Computed values

TiRu2Ni (I-4m2) / r²SCAN / computed energy band gap 0.00 eV
K2CuCoH6 (P-3m1) / GGA-PBEsol / enthalpy of formation -0.24 eV/atom